{"formula": "VO₂", "case": "two-dimensional crystal", "xc": "r2SCAN", "work function φ [eV]": 6.92}
{"formula": "HfSnSe₄", "case": "two-dimensional crystal, uniaxial Δa/a0 = +2%, with a the shortest lattice vector", "xc": "optB86b-vdW", "work function φ [eV]": 6.11}
{"formula": "Sc4COCl4", "case": "sheet, +3% biaxial strain in its plane", "xc": "PBEsol", "work function φ [eV]": 4.36}
{"formula": "BiInSe2Te", "case": "sheet", "xc": "PBE", "remark": "doubtful", "work function φ [eV]": 5.80}
{"formula": "GeSSe", "case": "two-dimensional crystal", "xc": "PBE", "work function φ [eV]": 5.61}
{"formula": "GaAs", "case": "two-dimensional crystal", "xc": "PBEsol", "remark": "doubtful", "work function φ [eV]": 5.24}
{"formula": "Ga₂SeTe₂", "case": "two-dimensional crystal, in the unit cell of Sc₂SeTe₂", "xc": "PBEsol", "work function φ [eV]": 5.29}
{"formula": "NbWS₂Se₂", "case": "two-dimensional crystal", "xc": "LDA", "remark": "doubtful", "work function φ [eV]": 5.57}
{"formula": "ordered MoS₀.₂₅Se₀.₂₅Te₁.₅", "case": "two-dimensional crystal", "xc": "PBE", "remark": "doubtful", "work function φ [eV]": 4.71}
{"formula": "Zr2HfSnTe8", "case": "sheet, -0.8% biaxial strain in its plane", "xc": "PBE", "work function φ [eV]": 5.13}
{"formula": "MoReS₄", "case": "two-dimensional crystal", "xc": "MS2", "work function φ [eV]": 4.62}
{"formula": "TiSSe", "case": "sheet", "xc": "PBEsol", "work function φ [eV]": 5.50}
{"formula": "TiReS₂Se₂", "case": "two-dimensional crystal", "xc": "PBE", "remark": "doubtful", "work function φ [eV]": 5.66}
{"formula": "ordered NbS₁.₅Se₀.₅", "case": "two-dimensional crystal", "xc": "rSCAN", "remark": "doubtful", "work function φ [eV]": 6.17}
{"formula": "SnCuO₂", "case": "two-dimensional crystal, +1.5% in-plane uniaxial strain perpendicular to the shortest lattice vector", "xc": "PBEsol", "remark": "doubtful", "work function φ [eV]": 5.36}
{"formula": "NaGaTe₂", "case": "two-dimensional crystal", "xc": "PBE+D3", "remark": "doubtful", "work function φ [eV]": 5.31}